metal-ferroelectric-metal stack of (001)-oriented P4mm PbTiO3 and Pt(001) electrodes at zero bias, 21 cation planes thick, ending in TiO2, fcc Pt strained to fit the film, abrupt single-domain model; r2SCAN+rVV10 (remark: not checked against measurements); out-of-plane polarisation at the film centre normalised to the bulk value: 96 %
second transition state in the aqueous oxidation of the Si-Si bond of SiH(OH)-Si on an edge of a ten-atom cage cut from silicon and capped with H, as on a (100) face (a cluster model of silicon) by peracetic acid, 3 further explicit waters, etchant at 1 mol/L, multistep oxidation; at this point: 2 Si-O bonds form, Si-Si breaks and O-O breaks; ωB97M-V/SMD//B3LYP-D4; Wiberg bond order (WBO) of the silicon–silicon bond to the leaving group: 0.71; IAO atomic charge at the Si centre: 0.81 e; partial charge on the leaving silicon from intrinsic atomic orbital analysis: 0.07 e; Wiberg index of the developing Si···O bond: 0.06
6-atom Sb cluster on the bare (001) surface of tetragonal, β-Mo2N-type W2N, adsorption only, no surface reaction; RPBE (remark: the same calculation in r2SCAN+rVV10 missed its lab check; the surface is metastable, as it has a lower form); energy of the heaped or upright form less the flat-lying form: 1.65 eV
amorphous In-Zn-O with In:Zn = 1:3, nearest metal to an H on metal at an O vacancy holding two H (charge +2); HSE06 ΔSCF on r2SCAN geometries (remark: not checked against measurements; a learned potential made the glass; without the cell's charged background, about 0.2 eV higher per unit of positive charge); mean Zn 2p core-level binding-energy shift over 4 Zn sites (relative to the Zn mean in the defect-free film): 0.49 eV; min. ΔBE(Zn 2p) (4 Zn sites, vs. mean Zn BE of the defect-free film): 0.25 eV; ΔBE(Zn 2p) relative to the Zn mean in the defect-free film (max of 4 Zn sites): 0.93 eV
bare Cu(111), tricarbonyl(trimethylenemethane)ruthenium adsorbed on a full inhibitor layer of aniline (bound by aniline → C6H6N* + ½ H2; 5.4 per nm²), 1.48 nm² cell, gas at 10 Pa; transition-state theory on rev-vdW-DF2//r2SCAN+rVV10 (remark: not checked against measurements; with estimated vibrations); log10 θ_mol,eq (fractional, non-reactive) at 250 °C: -11.5
β-silicon nitride, defect pair of substitutional P on the Si site and a N vacancy, charge -3, spin 1/2, on the N site with 3 Si at a mean 1.74 Å, about Cs symmetry, nucleus: N with 3 Si at 1.72 to 1.77 Å, 3.08 Å from the atom with the most spin, mean of 2 alike; r2SCAN on HSE06 geometries (remark: its atoms moved far from the named sites); e²Qq/h (¹⁴N): -2.40 MHz; net unpaired spin inside the atomic Voronoi polyhedron: 0.039 electrons
alpha-quartz germanium dioxide, O vacancy, charge +1, spin 1/2, about C1 symmetry, nucleus: Ge with 4 O at 1.70 to 1.92 Å, part of the defect, 4.39 Å from the atom with the most spin; DD-PBE0 on HSE06 geometries (remark: this charge is never the stable one; the isotropic part lacks core polarization); ⁷³Ge isotropic HF parameter a: 0.02 MHz; anisotropic ⁷³Ge hyperfine coupling constant b (A∥ = a + 2b): -0.04 MHz
bare Rh(111), C atom (bonded to 2 H, C and S) of intact adsorbed BuSH, coverage 1.01 per nm²; r2SCAN+rVV10 (remark: at best metastable, as a reacted form is lower); length of the C–H bond: 1.09 angstrom; C–C bond length: 1.51 angstrom; length of the C–S bond: 1.86 angstrom; height h above the top non-H atom of the adsorbate-free slab: 3.4 angstrom
a-InGaZnO4 with OH coverage of 6.9 nm⁻², C atom (bonded to H and 2 C; one of 3 alike) of intact adsorbed pyridine, 0.86 nm⁻² coverage; r2SCAN ΔSCF on r2SCAN+rVV10 geometries (remark: not checked against measurements; one small patch, and a learned potential made the glass; the surface is metastable, as it has a lower form; a bond of the surface opens); core-level C 1s binding-energy shift (relative to C bonded to H and 2 C in gaseous pyridine, 1.39 and 1.39 Å from its heavy neighbours): -0.47 eV; initial-state part of the C 1s shift (relative to C bonded to H and 2 C in gaseous pyridine, 1.39 and 1.39 Å from its heavy neighbours): 0.62 eV; final-state (screening) part of the C 1s shift (relative to C bonded to H and 2 C in gaseous pyridine, 1.39 and 1.39 Å from its heavy neighbours): -1.09 eV
bare Ru(0001) versus methylated amorphous SiO2 (a model of SiOCH), with 2.8 Si-CH3 and 1.4 OH per nm², initial uptake of (2,4-dimethylpentadienyl)(ethylcyclopentadienyl)ruthenium after the inhibitor trimethoxy(propyl)silane (100 Pa; a full layer wherever it stays), precursor at 10 Pa; transition-state theory on optB88-vdW//r2SCAN+rVV10 (no better than guessing on published processes) (remark: r2SCAN+rVV10 missed its lab check on sticking probabilities; first steps on ideal surfaces, not a film's selectivity; one patch of a glass that a learned potential made; the slab may have a lower form; this approach missed its lab check on selectivity; uptake on Ru(0001) may be too high; uptake on SiOCH may be too low); orders of magnitude by which uptake on Ru(0001) is faster than on SiOCH at 250 °C: -6.5; orders of magnitude by which uptake on Ru(0001) is faster than on SiOCH at 350 °C: -5.8
one added water molecule (whole or as two hydroxyls) in amorphous In2O3, at a site beside a void where it rests at charge 0 as two hydroxyls, with O bonded to In at 2.14 Å, In at 2.20 Å, and O bonded to In at 2.15 Å, In at 2.22 Å, In at 2.23 Å; DD-PBE0 (remark: a learned potential made the glass; not checked against measurements, and a related check on crystals missed; one site in one model); energy of two hydroxyls relative to the intact molecule: -0.71 eV
reaction CoH(PF3)4(g) + 2 SiHCl3(g) → CoSi(s) + SiCl4(g) + 4 PF3(g) + 1/2 H2(g) + 2 HCl(g); RPBE//rev-vdW-DF2 (remark: this method missed its lab check, putting depositions too far uphill); E_elec(products) − E_elec(reactants): 1.86 eV; ΔG_rxn (200 °C, each gas at 1 bar): -1.58 eV; ΔG_rxn (300 °C, each gas at 1 bar): -2.23 eV; ΔG_rxn (400 °C, each gas at 1 bar): -2.86 eV
a free-standing (100) film of 6 cation layers cut from monoclinic (P21/c) HfO2, in-plane lattice relaxed, with areas as cut, bare; r2SCAN+rVV10 (remark: not checked against measurements); lower principal in-plane strain from the bulk's lattice (positive if tensile): -0.44 %; higher principal in-plane strain from the bulk's lattice (positive if tensile): 0.33 %; energy gained by relaxing the in-plane lattice: 0.6 meV per cation
gas-phase reaction Rh(iPr-amd)(chd) + NH3 → Rh(NH2)(chd) + HiPr-amd, chd: 1,3-cyclohexadiene, iPr-amd: N,N'-diisopropylacetamidinato; r2SCAN-D4//PBE0-D3(BJ) (remark: not checked against measurements; the saddle lies below the separated products; the barrier from the reactants' complex may be much higher); one-step barrier height in enthalpy at 298 K with respect to the free reactants: -2.3 kJ mol⁻¹
dissociation of [Fe(C2HO4)(H2O)5]²⁺ into [Fe(C2O4)(H2O)4]⁺, H2O and H⁺ in water, ligand, in any protonation state: oxalate; ωB97M-V/SMD//B3LYP-D4 with no outer waters and a literature proton hydration energy (remark: this method missed its lab check; the method's mean absolute error on like measurements is 4.1 log units); −log Ka at 25 °C: -11.7; standard molar Gibbs energy of reaction at 25 °C: -66.8 kJ mol⁻¹
the gas-phase dissociation SeS → Se + S; ωB97M-V//ωB97X-D3(BJ) (remark: not checked against measurements); BDE at 0 K: 3.75 eV